Simulation summary

GFN1-xTB (tight binding) run on CGe2Si7 in R3m finished: density of states within about 0.2 eV of the Fermi energy = 0.070 states/eV per atom
PET-OMAD-S (machine-learned potential) run on TaW2N3 in P-6m2 finished: atomic volume = 10.3 Å³/atom
PET-MAD-S 1.6 (machine-learned potential) run on TaNb2AsO10 in Pm, at 8 gigapascals finished: atomic volume = 12.7 Å³/atom
LDA run on FeCoB in Fmmm finished: density of states within about 0.2 eV of the Fermi energy = 0.995 states/eV per atom, spin polarisation of the electronic states near the Fermi level = -25.12 %, largest on-site spin moment = 1.667 μ_B
PBE run on TaMo3N4 in P-3m1 finished: density of states within about 0.2 eV of the Fermi energy = 0.369 states/eV per atom
r2SCAN run on TaVCN in Pmm2, +1.5% [100] uniaxial strain finished: density of states within about 0.2 eV of the Fermi energy = 0.646 states/eV per atom, strain energy = 5.301 meV per atom, uniaxial stress (tension positive) = 11.35 GPa
PBE+D3(BJ) run on WMoS4 in P-6m2, +1.5% (0001) biaxial strain finished: static dielectric constant ε_0 = 12.5
PBEsol run on Li3Au3PAs in P3m1 finished: density = 9.110 g/cm^3, nearest-neighbor distance averaged over all atoms = 2.579 Å, unit-cell parameter a = 4.394 Å, cell length c = 7.822 Å, Au-site bond distance averaged over the first neighbor shell = 2.837 Å
vdW-DF-cx run on Li2TaNbO6 in R3 finished: calculated min. direct gap = 3.457 eV
PBEsol run on CPH6F, sheet finished: direction-averaged hole mass m_h (harmonic mean) = 3.073 m₀
PBE+D3(BJ) run on Sc2SSeTe in R3m finished: CBM effective mass = 0.76 m₀
PBEsol run on Zn4SnS6 in Cc finished: atomic volume = 21.3 Å³/atom
PBE run on TiSi3O8 in C2/m finished: ⟨d_NN⟩ (Si site, 6-fold coordination) = 1.812 Å
PET-OMAD-S (machine-learned potential) run on HfPtGe2 in Pmn21 (remark: without LO-TO splitting) finished: ω_max(Γ) = 235 cm-1
PET-MAD-S 1.6 (machine-learned potential) run on Pt4SiPb3 in Pm (remark: doubtful: it relaxed to a cell whose proportions differ from the given one's by over 8%) finished: min. optical phonon freq. at Γ (imag. as negative) = 30.99 cm-1
PBEsol run on Li2GeMoO6 in R-3, +3% shear strain between [11-20] and [1-100] (remark: without LO-TO splitting) finished: ω_max(Γ) = 859 cm-1
PBEsol run on InGaAl6N8 in Pm finished: d_min(N–first shell) = 1.837 Å, largest N–ligand distance in the first coordination shell = 2.137 Å
revPBE run on Y2Sc2GaN5 in Cm, on the lattice of Y2Sc2InN5 finished: calculated energy band gap = 0.86 eV
LDA run on SnGeSe4 in P21/c finished: formation energy = -0.15 eV per atom
PBE+D3(BJ) run on BiSbTe3 in R-3m, +3% [1-100] uniaxial strain finished: strain energy = 4.397 meV per atom, uniaxial stress (tension positive) = 1.442 GPa
HSE06@PBE run on KLaHf2O6 in C2/m finished: calculated min. direct gap = 5.284 eV
PBE run on CdZnS2 in P3m1 (remark: doubtful) finished: ⟨ε_∞⟩ = 6.106, long-wavelength refractive index n_∞ averaged over polarisation directions = 2.471
r2SCAN run on TaVO5 in Pm finished: calculated energy band gap = 1.11 eV
PET-OMAD-S (machine-learned potential) run on Li2VNbO6 in R3 finished: atomic volume = 9.9 Å³/atom